Computed values

When tetragonal Sn3Si7 (I-4m2, no. 119) (-3% uniaxial strain along [110]) is calculated with PBEsol, the atomic volume is 23.5 Å3/atom.
We ran LDA on rhombohedral Ga2AsBi (R3m, no. 160) (on the lattice of Ga2AsSb) and found that its near-Fermi-level density of states (DOS, window half-width ≈ 0.2 eV) is 0.074 states/eV per atom.